First-principles data

## CdSnO₂ (P4mm)
vdW-DF-cx results
remark: doubtful: it includes the strain energy of another functional's geometry
formation energy: -1.06 eV/atom

## InSbTe₃ (R3m)
rev-vdW-DF2 results
remark: doubtful: it includes the strain energy of another functional's geometry
formation energy: -0.17 eV/atom

## Cu2HgSiSe4 (I-4)
r²SCAN+rVV10 results
remark: doubtful: it includes the strain energy of another functional's geometry
formation energy: -0.32 eV/atom

## ThNi2Si2 (I4/mmm)
PET-OMat-S (machine-learned potential) results
formation energy: -0.85 eV/atom

## NbW₃S₈ (Imm2)
r2SCAN results
remark: doubtful: it includes the strain energy of another functional's geometry
formation energy: -0.98 eV/atom

## PtAuGe₂ (Pnnm)
PBEsol results
formation energy: -0.20 eV/atom

## HfSnS₂Se₂ (P3m1)
PBE results
remark: doubtful: it includes the strain energy of another functional's geometry
formation energy: -0.89 eV/atom

## rock-salt silver(I) bromide, initial structure: rock salt
PET-OMAD-S (machine-learned potential) results
formation energy: -0.37 eV/atom
lab value: formation enthalpy -100.4 kJ/mol (298.15 K)

## ordered Sc₀.₆₂₅Al₀.₃₇₅N (Pm), ordered Pm structure with 33% unlike-atom pairs
PBE+D2 results
remark: doubtful: it includes the strain energy of another functional's geometry
formation energy: -1.71 eV/atom

## Nb₃AsP₂ (Cm), ordered Cm structure with 42% unlike-atom pairs
LDA results
remark: doubtful: it includes the strain energy of another functional's geometry
formation energy: -0.99 eV/atom

## ordered Hg₀.₅Zn₀.₅Se (P3m1)
PET-MAD-S 1.6 (machine-learned potential) results
formation energy: -0.53 eV/atom

## In4P3Sb (Amm2)
PBE results
formation energy: -0.16 eV/atom

## Ba₃HfTi₂O₉ (P4/mmm)
PBE results
remark: doubtful: it includes the strain energy of another functional's geometry
formation energy: -3.16 eV/atom

## YCuV₃O₈ (P3m1)
PBE+U results
formation energy: -2.51 eV/atom

## V₂MoO₆ (P4₂/mnm)
PBEsol results
formation energy: -2.30 eV/atom

## SrAl₂HfO₆ (R32)
RPBE results
remark: doubtful: it includes the strain energy of another functional's geometry
formation energy: -2.72 eV/atom